Calculated properties

According to HSE06, a tin–nitrogen defect pair (SnHf–NO) in monoclinic HfO₂ in P2₁/c, no. 14 (charge +2, spin 1/2, on the O site with 3 Hf at a mean 2.08 Å, about C1 symmetry, nucleus: Hf with 7 O at 2.03 to 2.25 Å, 3.08 Å from the atom with the most spin) has a net spin on the atom (in its Voronoi cell) of 0.010 electrons, a net s spin on the atom (in its PAW sphere) of 0.001 electrons, a net p spin on the atom (in its PAW sphere) of 0.001 electrons and a net d spin on the atom (in its PAW sphere) of 0.007 electrons.